Computed values

Task: estimate the HSE06 hybrid DFT result for Mg₃Nb₆O₁₁ in P3̄m1, trigonal ((101̄0)-plane biaxial strain: +0.75%).
Answer: c-axis lattice parameter 7.496 Å, D_calc 5.675 g/cm^3, nearest-neighbor distance averaged over all atoms 2.043 Å, distance from magnesium to the closest atom in its first coordination shell 1.986 Å, first-shell Mg bond distance (max.) 2.093 Å and lattice strain Δd/d0 of the (101̄0) planes -0.550 %
In experiments on unstrained Mg3Nb6O11 (P-3m1), a = 6.042, c = 7.466 Å (single crystal, single-crystal X-ray diffraction).